With r²SCAN with the coupling to phonons, we obtain for AsCu5 in Cmmm a Sommerfeld coefficient γ in r2SCAN of 5.68 mJ/(mol K²).
Calculations on Ca2Au7Al3 in P2/m with r²SCAN with the coupling to phonons yield a Sommerfeld coefficient γ in r2SCAN of 19.24 mJ/(mol K²).